{"formula": "a shorted capacitor of wurtzite Al0.86Sc0.14N (0001) between Ta-ended TaN(111) electrodes", "case": "8 cation planes thick, ordered alloy with zigzag chains of the rarer cation, rock-salt TaN strained to fit the film, abrupt single-domain model, planes counted from the interface that the polarization points away from", "xc": "r2SCAN+rVV10", "remark": "not checked against measurements; an electrode reconstructed", "out-of-plane polar off-centering of cations relative to anions in cation plane 1 [Å]": 0.53, "out-of-plane polar off-centering of cations relative to anions in cation plane 2 [Å]": 0.56, "out-of-plane polar off-centering of cations relative to anions in cation plane 3 [Å]": 0.56, "out-of-plane polar off-centering of cations relative to anions in cation plane 4 [Å]": 0.56, "out-of-plane polar off-centering of cations relative to anions in cation plane 5 [Å]": 0.56, "out-of-plane polar off-centering of cations relative to anions in cation plane 6 [Å]": 0.56}